Simulation summary

The band of the torsion of CH3 bonded to C (mixed with the rock of CH3 bonded to C; skeletal bend at Ru bonded to six C and N; one mode per cell) at the reacting site after the step Ru(dmbd)(CO)3 → Ru(dmbd)(CO)2* + CO (dmbd = 2,3-dimethylbutadiene) on β-Si3N4(0001) with 6.0 NH2/nm² and 6.0 NH/nm² (in-plane cell area of 1.5 nm²) was studied in r2SCAN+rVV10 (remark: the product may have lower forms), where its fraction of the band's vibrational character from the assigned motion equals 43 %.

The band of the bend of OH bonded to Si (mixed with the rock of CH3 bonded to N; the higher in wavenumber of 2 such; one mode per cell) at the reacting site after the step O-HfCl3* + MeNH2 → O-HfCl2(NHMe)* + HCl (earlier: HfCl4 binds at O-H and loses Cl as HCl) on α-cristobalite SiO2(101) surface with 4.9 single silanol groups per nm² (in-plane cell area of 1.6 nm²) was studied in r2SCAN+rVV10 (remark: the product may have lower forms), where its fraction of the band's vibrational character from the assigned motion equals 48 %.

The band of the twist of GeH2 bonded to two Ge (one mode per cell) at the reacting site after the step Ge2H6(g) → Ge2H5* + H* (at the two atoms of one dimer (bare Si and bare Ge)) on H/Si(001)-(2×1) (fully covered apart from the reacting sites) (in-plane cell area of 2.4 nm²) was studied in r2SCAN+rVV10 (remark: the product may have lower forms), where its fraction of the band's vibrational character from the assigned motion equals 67 %.